DFT results

We ran r2SCAN meta-GGA on an O atom (bonded to 2 In and 2 Zn; 3.76 Å from the defect) at interstitial H (charge +1; as a hydroxyl; nearest metals Zn at 2.3 Å, Zn at 2.4 Å, Zn at 2.4 Å, Zn at 2.5 Å and Zn at 2.9 Å) in amorphous In-Zn oxide (In:Zn = 1:5) (remark: not checked against measurements; a learned potential made the glass; includes a lasting rearrangement of the glass; without the cell's charged background, about 0.2 eV higher per unit of positive charge; with the core hole its sign may differ) and found that its initial-state contribution to the O 1s binding energy shift from the average over O atoms in the defect-free film is -0.31 eV and its initial-state O 1s core-level binding energy shift relative to the same atom in the defect-free structure is -0.28 eV.
We ran r2SCAN meta-GGA on an O atom (bonded to 2 In and 1 Ga; 3.57 Å from the defect) at interstitial H (charge -1; as H on metal; nearest metals Zn at 1.6 Å, Ga at 1.8 Å, Ga at 2.7 Å, In at 3.1 Å and Ga at 3.3 Å) in amorphous InGaZnO4 (remark: not checked against measurements; a learned potential made the glass; usually not the lowest form at this charge; without the cell's charged background, about 0.2 eV higher per unit of positive charge; with the core hole its sign may differ) and found that its initial-state contribution to the O 1s binding energy shift from the average over O atoms in the defect-free film is 0.34 eV and its initial-state O 1s core-level binding energy shift relative to the same atom in the defect-free structure is -0.09 eV.
When an O atom (bonded to 1 In, 1 Ga and 1 Zn; 3.72 Å from the defect) at interstitial H (charge -1; as a hydroxyl; nearest metals Zn at 2.6 Å, In at 2.7 Å, In at 2.8 Å, In at 3.0 Å and Ga at 3.2 Å) in non-crystalline In–Ga–Zn oxide with [In]:[Ga]:[Zn] = 2:2:1 is calculated with r2SCAN meta-GGA (remark: not checked against measurements; a learned potential made the glass; metals trap two of the electrons, and in HSE06 such forms are almost never as stable as charge +1; includes a lasting rearrangement of the glass; without the cell's charged background, about 0.2 eV higher per unit of positive charge; with the core hole its sign may differ), the initial-state contribution to the O 1s binding energy shift from the average over O atoms in the defect-free film is 0.20 eV and the initial-state O 1s core-level binding energy shift relative to the same atom in the defect-free structure is -0.12 eV.
We ran r2SCAN meta-GGA on an O atom (bonded to 1 In, 1 Ga and 2 Zn; 3.54 Å from the defect) at an O vacancy holding two H (charge +2; as one H on metal and a hydroxyl; the missing O was bonded to 2 In and 2 Zn; nearest metals Zn at 1.8 Å, In at 2.1 Å, In at 2.4 Å, Zn at 3.0 Å and Ga at 3.4 Å) in non-crystalline In–Ga–Zn oxide with [In]:[Ga]:[Zn] = 1:1:2 (remark: not checked against measurements; a learned potential made the glass; without the cell's charged background, about 0.2 eV higher per unit of positive charge; with the core hole its sign may differ) and found that its initial-state contribution to the O 1s binding energy shift from the average over O atoms in the defect-free film is 0.37 eV and its initial-state O 1s core-level binding energy shift relative to the same atom in the defect-free structure is 0.14 eV.
We ran r2SCAN meta-GGA on an O atom (bonded to 2 Ga and 1 Zn; 2.67 Å from the defect) at an O vacancy holding one H (charge -1; as H on metal; the missing O was bonded to 1 In and 2 Ga; nearest metals Ga at 1.8 Å, Ga at 2.0 Å, Ga at 2.8 Å, In at 3.0 Å and Zn at 3.3 Å) in amorphous In-Ga-Zn oxide (In:Ga:Zn = 1:3:2) (remark: not checked against measurements; a learned potential made the glass; metals trap two of the electrons, and in HSE06 such forms are almost never as stable as charge +1; includes a lasting rearrangement of the glass; without the cell's charged background, about 0.2 eV higher per unit of positive charge; with the core hole its sign may differ) and found that its initial-state contribution to the O 1s binding energy shift from the average over O atoms in the defect-free film is -0.36 eV and its initial-state O 1s core-level binding energy shift relative to the same atom in the defect-free structure is -0.08 eV.
We ran r2SCAN meta-GGA on an O atom (bonded to 1 Ga and 3 Zn; 3.70 Å from the defect) at an O vacancy (charge +2; the missing O was bonded to 1 Ga and 2 Zn; nearest metals Zn at 2.1 Å, Ga at 2.5 Å, Zn at 2.5 Å, Ga at 2.6 Å and Ga at 3.7 Å) in amorphous Ga-Zn oxide (Ga:Zn = 1:2) (remark: not checked against measurements; a learned potential made the glass; without the cell's charged background, about 0.2 eV higher per unit of positive charge; with the core hole its sign may differ) and found that its initial-state contribution to the O 1s binding energy shift from the average over O atoms in the defect-free film is 0.62 eV and its initial-state O 1s core-level binding energy shift relative to the same atom in the defect-free structure is 0.00 eV.
We ran r2SCAN meta-GGA on an O atom (bonded to 2 In and 2 Zn; 2.89 Å from the defect) at an O vacancy holding one H (charge -1; as H on metal; the missing O was bonded to 2 In and 2 Zn; nearest metals Zn at 1.8 Å, In at 2.0 Å, In at 2.3 Å, Zn at 2.4 Å and Zn at 3.3 Å) in amorphous In-Zn oxide (In:Zn = 1:3) (remark: not checked against measurements; a learned potential made the glass; it may ionize in a larger cell; metals trap two of the electrons, and in HSE06 such forms are almost never as stable as charge +1; without the cell's charged background, about 0.2 eV higher per unit of positive charge; with the core hole its sign may differ) and found that its initial-state contribution to the O 1s binding energy shift from the average over O atoms in the defect-free film is -0.03 eV and its initial-state O 1s core-level binding energy shift relative to the same atom in the defect-free structure is -0.12 eV.
We ran r2SCAN meta-GGA on an O atom (bonded to 2 In and 2 Zn; 3.52 Å from the defect) at interstitial H (charge -1; as H on metal; nearest metals In at 2.0 Å, In at 2.0 Å, Zn at 2.8 Å, In at 2.9 Å and In at 3.8 Å) in amorphous indium zinc oxide with an atomic In:Zn ratio of 1:1 (remark: not checked against measurements; a learned potential made the glass; usually not the lowest form at this charge; without the cell's charged background, about 0.2 eV higher per unit of positive charge; with the core hole its sign may differ) and found that its initial-state contribution to the O 1s binding energy shift from the average over O atoms in the defect-free film is 0.00 eV and its initial-state O 1s core-level binding energy shift relative to the same atom in the defect-free structure is 0.04 eV.
When an O atom (bonded to 2 In and 2 Zn; 2.75 Å from the defect) at an O vacancy holding two H (charge +2; as one H on metal and a hydroxyl; the missing O was bonded to 4 In; nearest metals In at 2.0 Å, In at 2.2 Å, In at 2.3 Å, In at 2.5 Å and Ga at 3.5 Å) in non-crystalline In–Ga–Zn oxide with [In]:[Ga]:[Zn] = 3:1:2 is calculated with r2SCAN meta-GGA (remark: not checked against measurements; a learned potential made the glass; includes a lasting rearrangement of the glass; without the cell's charged background, about 0.2 eV higher per unit of positive charge; with the core hole its sign may differ), the initial-state contribution to the O 1s binding energy shift from the average over O atoms in the defect-free film is 0.55 eV and the initial-state O 1s core-level binding energy shift relative to the same atom in the defect-free structure is 0.22 eV.
We ran r2SCAN meta-GGA on an O atom (bonded to 2 In and 2 Zn; 2.70 Å from the defect) at an O vacancy (charge 0; the missing O was bonded to 3 In; nearest metals In at 1.8 Å, In at 1.9 Å, In at 2.5 Å, In at 3.2 Å and Zn at 3.5 Å) in non-crystalline In–Ga–Zn oxide with [In]:[Ga]:[Zn] = 2:1:2 (remark: not checked against measurements; a learned potential made the glass; with the core hole its sign may differ) and found that its initial-state contribution to the O 1s binding energy shift from the average over O atoms in the defect-free film is 0.33 eV and its initial-state O 1s core-level binding energy shift relative to the same atom in the defect-free structure is 0.21 eV.
When an O atom (bonded to 1 Ga and 2 Zn; 2.69 Å from the defect) at an O vacancy holding one H (charge -1; as H on metal; the missing O was bonded to 2 Ga and 2 Zn; nearest metals Ga at 1.3 Å, Zn at 1.8 Å, Zn at 2.0 Å, Zn at 3.1 Å and Ga at 3.6 Å) in non-crystalline In–Ga–Zn oxide with [In]:[Ga]:[Zn] = 1:3:6 is calculated with r2SCAN meta-GGA (remark: not checked against measurements; a learned potential made the glass; metals trap two of the electrons, and in HSE06 such forms are almost never as stable as charge +1; includes a lasting rearrangement of the glass; without the cell's charged background, about 0.2 eV higher per unit of positive charge; with the core hole its sign may differ), the initial-state contribution to the O 1s binding energy shift from the average over O atoms in the defect-free film is -0.47 eV and the initial-state O 1s core-level binding energy shift relative to the same atom in the defect-free structure is 0.01 eV.
We ran r2SCAN meta-GGA on an O atom (bonded to 2 Ga and 1 Zn; 3.83 Å from the defect) at interstitial H (charge +1; as a hydroxyl; nearest metals Ga at 2.3 Å, Zn at 2.3 Å, Ga at 2.4 Å, Ga at 2.6 Å and Zn at 2.8 Å) in amorphous gallium zinc oxide with an atomic Ga:Zn ratio of 1:1 (remark: not checked against measurements; a learned potential made the glass; without the cell's charged background, about 0.2 eV higher per unit of positive charge; with the core hole its sign may differ) and found that its initial-state contribution to the O 1s binding energy shift from the average over O atoms in the defect-free film is 0.15 eV and its initial-state O 1s core-level binding energy shift relative to the same atom in the defect-free structure is 0.15 eV.